At the GGA-PBE level, AgCu3Ni2Sn2 intermetallic (#38) (under 16 GPa) shows a lattice constant a of 4.270 Å, a unit-cell parameter b of 5.490 Å, a c lattice constant of 9.114 Å, a ρ_calc of 10.15 g/cm^3, a nearest-neighbor distance averaged over all atoms of 2.566 Å and a minimum first-shell coordination distance d_min of Cu of 2.520 Å. At the RPBE level, BaB2S4 (#9) (remark: doubtful) shows a hole conductivity effective mass (directional harmonic mean) of 1.495 m0. According to PBE+D3(BJ), GeSSe (#12) has a theoretical energy band gap of 0.00 eV. At the GGA-PBEsol level, Hf3GeO8 (#111) (keeping the Hf3ZrO8 lattice) shows a lowest zone-centre optic mode frequency (negative when imaginary) of 80.45 cm^-1, a mean high-frequency relative permittivity of 4.996, an orientationally averaged refractive index in the long-wavelength limit of 2.235 and a birefringence (n_e − n_o) of 0.002.